formula	symmetry	case	theory	result
Nb5Ge	Cmmm	-	DFT (LDA)	density of states N(E) averaged over approximately E<sub>F</sub> ± 0.4 eV 0.884 states/eV per atom
SrCaSb<sub>4</sub>	P-1, #2	-	DFT-r2SCAN	density of states N(E) averaged over approximately E<sub>F</sub> ± 0.4 eV 0.261 states/eV per atom
Hf<sub>3</sub>TiSe<sub>5</sub>Te<sub>3</sub>	P3m1, #156	at 4 GPa	HISS	density of states N(E) averaged over approximately E<sub>F</sub> ± 0.4 eV 0.164 states/eV per atom
Ti<sub>4</sub>NiZn	P4/mmm, #123	-	r²SCAN+rVV10	density of states N(E) averaged over approximately E<sub>F</sub> ± 0.4 eV 0.767 states/eV per atom
Ca3W2N6	I4/mmm	-3.6% biaxial strain in the (001) plane, other dimensions held	DFT-r2SCAN	density of states N(E) averaged over approximately E<sub>F</sub> ± 0.4 eV 0.080 states/eV per atom; E(ε) − E(0) 50.34 meV per atom; average in-plane stress (tensile positive) -17.86 GPa
PdTe	Cmcm, #63	-	DFT-HSE06	density of states N(E) averaged over approximately E<sub>F</sub> ± 0.4 eV 0.421 states/eV per atom
RhPt4Au4	I4/mmm	-	DFT (LDA)	density of states N(E) averaged over approximately E<sub>F</sub> ± 0.4 eV 1.180 states/eV per atom
TaWSe<sub>3</sub>S	Pm, #6	-	HSE06+D3(BJ)	density of states N(E) averaged over approximately E<sub>F</sub> ± 0.4 eV 0.347 states/eV per atom